Calculated properties

At the transition-state theory with Eckart tunneling on CCSD(T)//ωB97X-D3(BJ) level, the gas-phase reaction Ta(OH)₃I₂ + H₂O → Ta(OH)₄I + HI (remark: the same calculation in ωB97M-V missed its lab check on rates; overstated, as the saddle lies below the reactants; its basis overbinds saddles with such heavy atoms, so the barrier is probably too low) shows a log10 of the rate constant in cm³ molecule⁻¹ s⁻¹ (100 °C, high-pressure limit) of -12.4, a log10 of the rate constant in cm³ molecule⁻¹ s⁻¹ (200 °C, high-pressure limit) of -12.8, a log10 of the rate constant in cm³ molecule⁻¹ s⁻¹ (300 °C, high-pressure limit) of -13.1 and a log10 of the rate constant in cm³ molecule⁻¹ s⁻¹ (400 °C, high-pressure limit) of -13.2.

At the transition-state theory with Eckart tunneling on r2SCAN-D4//ωB97X-D3(BJ) level, the gas-phase ligand exchange InF3 + GeH4 → InHF2 + GeH3F (remark: not checked against measurements) shows a log10 of the rate constant in cm³ molecule⁻¹ s⁻¹ (100 °C, high-pressure limit) of -13.9, a log10 of the rate constant in cm³ molecule⁻¹ s⁻¹ (200 °C, high-pressure limit) of -13.6, a log10 of the rate constant in cm³ molecule⁻¹ s⁻¹ (300 °C, high-pressure limit) of -13.4 and a log10 of the rate constant in cm³ molecule⁻¹ s⁻¹ (400 °C, high-pressure limit) of -13.2.

At the transition-state theory with Eckart tunneling on ωB97M-V//ωB97X-D3(BJ) level, the gas-phase ligand exchange Ti(N(CH3)2)3Cp + Zn(C2H5)2 → Ti(N(CH3)2)2(C2H5)Cp + Zn(N(CH3)2)(C2H5) (remark: not checked against measurements; part of the path wasn't followed, so the barrier may be higher) shows a log10 of the rate constant in cm³ molecule⁻¹ s⁻¹ (100 °C, high-pressure limit) of -28.3, a log10 of the rate constant in cm³ molecule⁻¹ s⁻¹ (200 °C, high-pressure limit) of -26.0, a log10 of the rate constant in cm³ molecule⁻¹ s⁻¹ (300 °C, high-pressure limit) of -24.5 and a log10 of the rate constant in cm³ molecule⁻¹ s⁻¹ (400 °C, high-pressure limit) of -23.4.

At the transition-state theory with Eckart tunneling on PW6B95-D3(BJ)//ωB97X-D3(BJ) level, the gas-phase reaction RhCl₃F₃ + HCl → RhCl₄F₂ + HF (remark: the same calculation in ωB97M-V missed its lab check on rates; a ground state's spin is unsure; a species has a lower, rearranged form; overstated, as the saddle lies below the reactants) shows a log10 of the rate constant in cm³ molecule⁻¹ s⁻¹ (100 °C, high-pressure limit) of -10.4, a log10 of the rate constant in cm³ molecule⁻¹ s⁻¹ (200 °C, high-pressure limit) of -10.9, a log10 of the rate constant in cm³ molecule⁻¹ s⁻¹ (300 °C, high-pressure limit) of -11.2 and a log10 of the rate constant in cm³ molecule⁻¹ s⁻¹ (400 °C, high-pressure limit) of -11.3.

At the transition-state theory with Eckart tunneling on CCSD(T)//ωB97X-D3(BJ) level, the gas-phase formation of TiH(CH₃)Cl₂ and SiHCl₃ from Ti(CH₃)Cl₃ and SiH₂Cl₂ via ligand exchange (remark: not checked against measurements; its basis overbinds saddles with such heavy atoms, so the barrier is probably too low) shows a log10 of the rate constant in cm³ molecule⁻¹ s⁻¹ (100 °C, high-pressure limit) of -32.0, a log10 of the rate constant in cm³ molecule⁻¹ s⁻¹ (200 °C, high-pressure limit) of -28.4, a log10 of the rate constant in cm³ molecule⁻¹ s⁻¹ (300 °C, high-pressure limit) of -26.0 and a log10 of the rate constant in cm³ molecule⁻¹ s⁻¹ (400 °C, high-pressure limit) of -24.3.

According to transition-state theory with Eckart tunneling on r2SCAN-D4//ωB97X-D3(BJ), the gas-phase protolysis IrCl3 + HN(CH3)2 → Ir(N(CH3)2)Cl2 + HCl (remark: the same calculation in ωB97M-V missed its lab check on rates; needs a change of spin, so may be far slower; overstated, as the saddle lies below the reactants; the pair may be trapped as a complex; strong spin-orbit coupling is left out) has a log10 of the rate constant in cm³ molecule⁻¹ s⁻¹ (100 °C, triplet path, high-pressure limit) of -10.0, a log10 of the rate constant in cm³ molecule⁻¹ s⁻¹ (200 °C, triplet path, high-pressure limit) of -10.8, a log10 of the rate constant in cm³ molecule⁻¹ s⁻¹ (300 °C, triplet path, high-pressure limit) of -11.4 and a log10 of the rate constant in cm³ molecule⁻¹ s⁻¹ (400 °C, triplet path, high-pressure limit) of -11.8.